Simulation summary

Li2SiF6 (P4_2/mnm, #136) by r2SCAN -> hole mass (in the ab plane) 3.9 m_e, hole mass (along c) 5.5 m_e
RbSmHgTe3 (rubidium samarium mercury telluride) (Cmcm, #63) by r²SCAN+rVV10 -> hole mass (along a) 0.18 m_e, hole mass (along c) 1.2 m_e, hole mass (along b) 1.6 m_e
BiSe2 (bismuth selenide) (C2/m, #12) by r²SCAN+rVV10 -> hole mass (at 10° from the normal to the bc plane) 0.37 m_e, hole mass (along b) 0.47 m_e, hole mass (at 10° from c) 0.90 m_e
MnV(PO4)2(OH)2 (P-1, #2) by r²SCAN+U -> hole mass (at 11° from c) 1.8 m_e, hole mass (at 27° from the normal to the bc plane) 5.1 m_e, hole mass (at 9° from the normal to the ac plane) 24 m_e
GaAsSeS3 (P1, #1) by r²SCAN+rVV10 -> hole mass (at 24° from c) 0.67 m_e, hole mass (at 15° from [1−1−1]) 1.1 m_e, hole mass (at 16° from [111]) 2.4 m_e
ScAlF6 (scandium aluminum fluoride) (R-3, #148) by r2SCAN -> hole mass (in the ab plane) 6.9 m_e, hole mass (along c) 5.9 m_e
KCuMgSe2 (potassium copper magnesium selenide) (P2/c, #13) by r²SCAN+rVV10 -> hole mass (at 2° from c) 0.90 m_e, hole mass (along b) 1.9 m_e, hole mass (at 2° from the normal to the bc plane) 6.1 m_e
Ru2Ge3 (ruthenium germanide) (Pbcn, #60) by r2SCAN -> hole mass (along b) 0.15 m_e, hole mass (along a) 0.35 m_e, hole mass (along c) 0.52 m_e
K2CdZr(C2O4)4·8H2O (I-4, #82) by r²SCAN+rVV10 -> hole mass (in the ab plane) 3.6 m_e, hole mass (along c) 13 m_e
NiFeO(PO4) (Pnma) by r²SCAN+U -> hole mass (along a) 1.6 m_e, hole mass (along b) 1.7 m_e, hole mass (along c) 14 m_e
NdCuOSe (P4/nmm, #129) by r2SCAN -> hole mass (in the ab plane) 0.70 m_e, hole mass (along c) 3.8 m_e
ZnCoPu2O8 (zinc cobalt plutonium oxide) (Cmmm, #65) by r²SCAN+U -> hole mass (along c) 2.1 m_e, hole mass (along b) 4.0 m_e
Cs2BaP4O12 (I-4, #82) by r2SCAN -> hole mass (in the ab plane) 40 m_e, hole mass (along c) 43 m_e
MgFeF5 (C2/c) by r²SCAN+U -> hole mass (at 4° from a) 5.8 m_e, hole mass (along b) 9.8 m_e
ScMoO4Cl (P4/nmm) by r2SCAN -> hole mass (in the ab plane) 3.5 m_e, hole mass (along c) 1.9 m_e
CsCrP2Se2S5 (C2, #5) by r²SCAN+rVV10 -> hole mass (at 4° from the normal to the bc plane) 4.3 m_e, hole mass (at 4° from c) 5.5 m_e, hole mass (along b) 21 m_e
MgP8N14 (Cmcm) by r2SCAN -> hole mass (along b) 1.3 m_e, hole mass (along a) 4.3 m_e
CsFeIO6 (P312) by r2SCAN -> hole mass (in the ab plane) 6.2 m_e
Cs3Bi2ScS6 (C2/m) by r²SCAN+rVV10 -> hole mass (at 2° from a) 0.60 m_e, hole mass (along b) 0.65 m_e, hole mass (at 2° from the normal to the ab plane) 4.8 m_e
Sb2OF8 (P2/c, #13) by r²SCAN+rVV10 -> hole mass (at 2° from a) 15 m_e
LaHfNbO6 (lanthanum hafnium niobium oxide) (P-31c, #163) by r2SCAN -> hole mass (in the ab plane) 2.6 m_e, hole mass (along c) 1.8 m_e
BaWN3 (barium tungsten nitride) (C2/m, #12) by r2SCAN -> hole mass (at 15° from [10−1]) 1.2 m_e, hole mass (along b) 3.1 m_e, hole mass (at 26° from [101]) 4.0 m_e
Ag3MnF7 (silver manganese fluoride) (Cm, #8) by r²SCAN+U -> hole mass (at 8° from a) 1.7 m_e, hole mass (at 8° from the normal to the ab plane) 17 m_e, hole mass (along b) 44 m_e
KAg2MnBr6 (P1) by r²SCAN+U+rVV10 -> hole mass (at 2° from [110]) 0.73 m_e, hole mass (at 19° from [1−10]) 12 m_e, hole mass (at 16° from c) 38 m_e
Li4MgNi3O8 (lithium magnesium nickel oxide) (P2/c, #13) by r²SCAN+U -> hole mass (at 8° from the normal to the ab plane) 0.74 m_e, hole mass (at 8° from a) 2.3 m_e, hole mass (along b) 2.6 m_e
Zr6CBr12 (R-3) by r²SCAN+rVV10 -> hole mass (in the ab plane) 39 m_e, hole mass (along c) 0.82 m_e
FeHfTaO6 (iron hafnium tantalum oxide) (P4_2nm, #102) by r²SCAN+U -> hole mass (in the ab plane) 2.0 m_e, hole mass (along c) 2.5 m_e
Sr17Ta10S42 (strontium tantalum sulfide) (P1, #1) by r²SCAN+rVV10 -> hole mass (at 9° from [1−10]) 12 m_e, hole mass (at 23° from [11−1]) 29 m_e
Cs3CuF6 (cesium copper fluoride) (C2/m, #12) by r2SCAN -> hole mass (at 10° from a) 48 m_e
Na5BiTe4 (sodium bismuth telluride) (Immm, #71) by r²SCAN+rVV10 -> hole mass (along b) 0.16 m_e, hole mass (along a) 1.0 m_e
C14H12Co3N2O12 (P-1) by r²SCAN+rVV10 -> hole mass (at 6° from [1−10]) 29 m_e
PbGa2UBr8 (P2/m) by r²SCAN+U -> hole mass (at 5° from c) 1.0 m_e, hole mass (at 5° from the normal to the bc plane) 2.6 m_e, hole mass (along b) 23 m_e